Computed values

Task: estimate the HSE06 result for CuAlSTe (Cc).
Answer: average distance d_avg from Cu to the 4 nearest atoms 2.476 Å

Q: What does PBEsol+D3 give for ilmenite cadmium metastannate (R3̄) (remark: doubtful: it includes the strain energy of another functional's geometry)?
A: The enthalpy of formation is -1.58 eV per atom.

Q: What does r2SCAN give for a neutral Sb-on-Mg antisite in KMg4Sb3 (P4/mmm) (32-atom cell)?
A: The average outward relaxation of the first-neighbor shell around the defect is 0.068 Å and the maximum displacement of a host atom from its unrelaxed position is 0.310 Å.

Q: What does PBEsol give for Sn₄AgMgBa₄ (Cm)?
A: The ρ is 5.793 g/cm3, the average nearest-neighbour interatomic distance is 3.168 Å, the cell length a is 12.09 Å, the unit cell dimension b is 5.125 Å, the c-axis length is 12.28 Å and the β angle of the conventional unit cell is 119.4 deg.

Task: estimate the r2SCAN+rVV10 result for the D022 niobium trialuminide (100) surface (I4/mmm) (9.6 Å thick).
Answer: near-Fermi-level density of states (DOS, window half-width ≈ 0.2 eV) 0.412 states/eV per atom

Task: estimate the PBEsol result for a neutral Nb vacancy in NbMoS2Se2 (P-1) (24-atom cell, from the pure elements) (remark: doubtful: it includes the strain energy of another functional's geometry).
Answer: E_f 5.41 eV

Q: What does PBEsol give for Ga₄Pd₃Y (P4/mmm)?
A: The bulk modulus B0 is 113 GPa.

Q: What does HSE06 give for the Cu₃Ni (110) surface (P4/mmm) (5.3 Å thick)?
A: The near-Fermi-level density of states (DOS, window half-width ≈ 0.2 eV) is 0.355 states/eV per atom.

Task: estimate the SOGGA result for SiBi₃O₇ (P6₃).
Answer: near-Fermi-level density of states (DOS, window half-width ≈ 0.4 eV) 0.411 states/eV per atom

Q: What does r2SCAN give for the (010) surface of Hg5SeTe4 (Cm) (9.1 Å film) (remark: doubtful: the cells may differ in a second way, such as a distortion that only some of them made, so their differences needn't come from the stated change)?
A: The average nearest-neighbour interatomic distance is 2.723 Å and the slab thickness between the outermost nuclei is 7.596 Å.

Q: What does TASK give for the AuNaC₂ (110) surface (P4/mmm) (13.1 Å thick)?
A: The conduction band minimum below the vacuum level is 3.16 eV.

Q: What does r2SCAN+D3(BJ) give for the Ca₂GeS₄ (001) surface (Fddd) (7.5 Å thick)?
A: The conduction band minimum below the vacuum level is 3.70 eV.